DFT results

1. orthorhombic S3 Sr2 Zn1 (Pnma, orthorhombic), Au dopant on a Zn site: r2SCAN, against HSE06's band edges acceptor level above the VBM 1.06 eV, min(ET − EV, EC − ET) for the deepest defect level 1.06 eV
2. enargite-type Cu3PSe4, interstitial F: a hydrogen-like model (on r2SCAN's band mass) (remark: a hydrogen-like estimate) acceptor level above the VBM 0.04 eV, min(ET − EV, EC − ET) for the deepest defect level 0.04 eV
3. orthorhombic Ge4 S1 Se3 (Pmn21, orthorhombic), Sb dopant on a S site: a hydrogen-like model (on r2SCAN's band mass) (remark: a hydrogen-like estimate) acceptor level above the VBM 0.00 eV, min(ET − EV, EC − ET) for the deepest defect level 0.00 eV
4. tetragonal Hf1 Mg1 N2 (I41/amd, tetragonal), Sc dopant on a Hf site: a hydrogen-like model (on r2SCAN's band mass) (remark: a hydrogen-like estimate) acceptor level above the VBM 0.00 eV, min(ET − EV, EC − ET) for the deepest defect level 0.00 eV
5. Zn2Si2SbAs3 (C2), Ge on Sb's site: a hydrogen-like model (on r2SCAN's band mass) (remark: a hydrogen-like estimate) acceptor level above the VBM 0.02 eV, min(ET − EV, EC − ET) for the deepest defect level 0.02 eV
6. rhombohedral Mg2 Se1 Te1 (R3m, rhombohedral), Au dopant on a Mg site: r2SCAN+rVV10, against HSE06's band edges acceptor level above the VBM 1.36 eV, min(ET − EV, EC − ET) for the deepest defect level 1.27 eV
7. Cd2SnSiP4 (I-4), Na on Cd's site: r2SCAN, against HSE06's band edges acceptor level above the VBM 0.20 eV, min(ET − EV, EC − ET) for the deepest defect level 0.20 eV
8. monoclinic Bi1 Sb7 Te12 (C2/m, monoclinic), Cr dopant on a Sb site: r2SCAN+rVV10, against HSE06's band edges acceptor level above the VBM 0.40 eV, min(ET − EV, EC − ET) for the deepest defect level 0.08 eV